compound	symmetry	functional	remark	heat of formation [eV/atom]
ScYN2	P4/nmm	SCAN	doubtful: it includes the strain energy of another functional's geometry	-2.08